Simulation summary

Within DFT (PBEsol), a neutral Rh vacancy in HfFeRhIn (F-43m) (32-atom cell) (remark: doubtful) is found to have a density of states within about 0.4 eV of the Fermi level of 0.709 states/eV per atom, a spin polarisation near the Fermi level of 0.56 %, a net spin moment of the cell of 0.166 μB and a largest spin moment on one atom of 0.607 μB.

Within DFT (LDA), ZrMgSe₂ (P6₃/mmc, #194) (remark: doubtful: the gap is so narrow that the bands may be inverted) is found to have a mean electron mass of 0.64 electron masses.

Within hybrid DFT (HSE06), the BiBaS₂F(100) surface (P4/nmm, #129) (8.4 Å film) is found to have a mean distance to the nearest neighbour of 2.529 Å, a distance between the film's outermost nuclei of 6.798 Å and a shortest distance between two atoms of 2.394 Å.

Within DFT (r2SCAN), the Sn₂PtPd₂(100) surface (Cmc2₁, #36) (4.3 Å film) is found to have a density of states within about 0.2 eV of the Fermi level of 0.596 states/eV per atom.

Within DFT (LDA), TaNbSn3S7Se3 (Cm) (remark: doubtful: it includes the strain energy of another functional's geometry) is found to have an energy of mixing from Nb2Sn3S7Se3 and Ta2Sn3S7Se3 in the Cm structure of -1.037 meV/atom.

A neutral P vacancy in RhP₃ (Im-3, #204) (32-atom cell) was studied in DFT (PBEsol), where its density of states within about 0.4 eV of the Fermi level equals 0.178 states/eV per atom.

Within revTPSS, Sn₅Ge₇ (P3, #143) is found to have a density of states within about 0.4 eV of the Fermi level of 0.117 states/eV per atom.

Within PET-OMat-S (machine-learned potential), Nb₆CN₂ (P-31m, #162) is found to have a shear modulus (Hill average) of 96.70 GPa, a Young's modulus (Hill average) of 254.7 GPa, an elastic constant C11 of 341.9 GPa, an elastic constant C12 of 166.8 GPa, an elastic constant C13 of 178.2 GPa and an elastic constant C33 of 359.7 GPa.

A neutral Ta vacancy in TaSnSe2 (P63/mmc) (32-atom cell) was studied in hybrid DFT (HSE06), where its density of states within about 0.4 eV of the Fermi level equals 0.326 states/eV per atom.

Within DFT (PBEsol), MgCa₂S₃ (P-3m1, #164) is found to have a bulk modulus of 66 GPa.

Hg substituting for Ga (site 2 of 2) in Ga2Al3BN6 (R3) (1 in 8) was studied in DFT (PBEsol), where its net spin moment of the cell equals 1 μB and its largest spin moment on one atom equals 0.107 μB.

Cu substituting for Ir (14-fold site) in Mg2Ir5ZnB2 (P4/mbm) (1 in 20) was studied in DFT (r2SCAN), where its lattice constant a equals 9.378 Å, its lattice constant c equals 2.920 Å, its mean distance from the doped site to its 2 nearest neighbours equals 2.213 Å and its change in volume per atom equals -0.192 %.

Within r2SCAN+rVV10, Mn replacing Ti in 1T-TiSe₂ (1 in 9) is found to have a lattice constant a of 3.535 Å, a lattice constant c of 6.099 Å, a mean distance from the doped site to its 6 nearest neighbours of 2.499 Å and a change in volume per atom of -0.100 %.

the AuRbCsP(110) surface (Ama2, #40) (12.2 Å film) was studied in PET-MAD-S 1.6 (machine-learned potential), where its surface energy equals 0.44 J/m².

A neutral Br vacancy in CdTlSbBr₆ (P312, #149) (27-atom cell, from the pure elements) was studied in DFT (r2SCAN), where its defect formation energy equals 2.37 eV.

As replacing Zn in Zn₂SiO₄-II (1 in 8) was studied in DFT (PBEsol), where its net spin moment of the cell equals 1 μB and its largest spin moment on one atom equals 0.253 μB.

Ga₄Zn₃PtCa₂ (P-4m2, #115) was studied in DFT (r2SCAN) (remark: doubtful), where its density of states within about 0.4 eV of the Fermi level equals 0.363 states/eV per atom.

The (100) surface of Hf2CuIn (I4/mmm) (11.0 Å film) was studied in hybrid DFT (HSE06), where its calculated band gap equals 0.00 eV.

the SnPb₂Se₃(010) surface (Cmmm, #65) (9.1 Å film) was studied in WC, where its ionization potential equals 4.17 eV.

Within SevenNet-0 (machine-learned potential), Zn₂BeTe₃ (Imm2, #44) is found to have a volume of 27.2 Å³ per atom.

the Al₂InAsSb₂(010) surface (Imm2, #44) (12.9 Å film) was studied in hybrid DFT (HSE06), where its electron affinity equals 4.03 eV.

InLi₃Ru₈Nb₄ (Pm-3m, #221) was studied in PET-MAD-S 1.6 (machine-learned potential), where its energy of formation equals -0.25 eV per atom.

the Ti₃Sc(001) surface (Pmmn, #59) (5.2 Å film) was studied in DFT (LDA), where its work function equals 3.27 eV.

Within hybrid DFT (HSE06), a (11-20) slab of VWZr₂C₄ (about 8 Å thick, with Nb for the outermost Zr) is found to have a calculated band gap of 0.00 eV.

A neutral Sn vacancy (site 2 of 2) in Pt₂Sn₂S₃Se₅ (P3m1, #156) (48-atom cell, from the pure elements) was studied in rVV10, where its defect formation energy equals 3.69 eV.

Within DFT (PBEsol), a neutral Ga vacancy in Ga₃Pd₂Ca₃Ge (P31m, #157) (27-atom cell, from the pure elements) is found to have a defect formation energy of 1.22 eV.

Cs substituting for Rb in RbPO3 (P21/c) (1 in 8) was studied in DFT (LDA) (remark: doubtful: it includes the strain energy of another functional's geometry), where its substitution energy equals 0.01 eV.

Li₈PbNa₇S₈ (C2/m, #12) (close pair) was studied in PET-OMat-S (machine-learned potential), where its interaction energy of the pair (negative for attraction) equals 0.093 eV.

The (100) surface of MgMnCu2S4 (I-42m) (13.3 Å film) was studied in DFT (LDA), where its calculated band gap equals 0.00 eV.

the GdKS₂(11-20) surface (R-3m, #166) (6.1 Å film) was studied in HISS, where its ionization potential equals 4.99 eV.

Within r2SCAN+SOC, a neutral C vacancy in RhTi₂C (R-3m, #166) (28-atom cell, from the pure elements) (remark: doubtful: it includes the strain energy of another functional's geometry) is found to have a defect formation energy of 2.52 eV.

Within HSE12, a neutral Ru vacancy in Ga₃RuZr₂ (P6₃/mmc, #194) (36-atom cell) is found to have a density of states within about 0.4 eV of the Fermi level of 0.475 states/eV per atom.